First-principles data

Task: estimate the DFT (r2SCAN) result for YIn2Al [P4/mmm].
Answer: free-carrier plasma energy without interband screening 6.29 eV, smallest principal value of unscreened ħω_p 6.02 eV, first (lowest) plasmon energy 12.77 eV, quasi-static Q_LSPR (−ε1/ε2) at 633 nm 0.28, solar absorptance αs (opaque) 32 % and luminous transmittance of a 10 nm thick film 13 %

Task: estimate the DFT (r2SCAN) result for InHo2Ge2 [P4/mbm].
Answer: free-carrier plasma energy without interband screening 3.70 eV, smallest principal value of unscreened ħω_p 3.57 eV, first (lowest) plasmon energy 14.54 eV, quasi-static Q_LSPR (−ε1/ε2) at 633 nm 0.05, solar absorptance αs (opaque) 44 % and luminous transmittance of a 10 nm thick film 22 %

Task: estimate the DFT (r2SCAN) result for Ga3Zn2Sr2 [C2/m].
Answer: free-carrier plasma energy without interband screening 3.99 eV, smallest principal value of unscreened ħω_p 2.30 eV, first (lowest) plasmon energy 11.51 eV, quasi-static Q_LSPR (−ε1/ε2) at 633 nm 0.18, solar absorptance αs (opaque) 43 % and luminous transmittance of a 10 nm thick film 31 %

Task: estimate the DFT (r2SCAN) result for RuMo3 [Pm-3n].
Answer: free-carrier plasma energy without interband screening 5.07 eV, first (lowest) plasmon energy 11.26 eV, quasi-static Q_LSPR (−ε1/ε2) at 633 nm 0.31, solar absorptance αs (opaque) 28 %, luminous transmittance of a 10 nm thick film 11 % and mean imaginary dielectric constant ε₂ due to interband transitions at wavelengths of 800 to 2500 nm 86

Q: What does DFT (r2SCAN) give for Ga3AgCa4 [Pmm2]?
A: The free-carrier plasma energy without interband screening is 3.65 eV, the smallest principal value of unscreened ħω_p is 1.62 eV, the first (lowest) plasmon energy is 11.86 eV, the quasi-static Q_LSPR (−ε1/ε2) at 633 nm is 0.60, the solar absorptance αs (opaque) is 37 % and the luminous transmittance of a 10 nm thick film is 38 %.

Task: estimate the DFT (r2SCAN) result for CuPd2Mg4 [R-3m].
Answer: free-carrier plasma energy without interband screening 6.31 eV, smallest principal value of unscreened ħω_p 5.96 eV, first (lowest) plasmon energy 7.62 eV, quasi-static Q_LSPR (−ε1/ε2) at 633 nm 2.1, solar absorptance αs (opaque) 21 % and luminous transmittance of a 10 nm thick film 42 %

Q: What does DFT (r2SCAN) give for AlAg3Sc4 [P4/mmm]?
A: The free-carrier plasma energy without interband screening is 3.98 eV, the smallest principal value of unscreened ħω_p is 2.85 eV, the quasi-static Q_LSPR (−ε1/ε2) at 633 nm is 0.29, the solar absorptance αs (opaque) is 44 %, the luminous transmittance of a 10 nm thick film is 38 % and the mean imaginary dielectric constant ε₂ due to interband transitions at wavelengths of 800 to 2500 nm is 25.

Task: estimate the DFT (r2SCAN) result for ZnFe6Ge [P-6m2].
Answer: free-carrier plasma energy without interband screening 4.36 eV, smallest principal value of unscreened ħω_p 3.82 eV, first (lowest) plasmon energy 17.03 eV, quasi-static Q_LSPR (−ε1/ε2) at 633 nm 0.09, solar absorptance αs (opaque) 39 % and luminous transmittance of a 10 nm thick film 21 %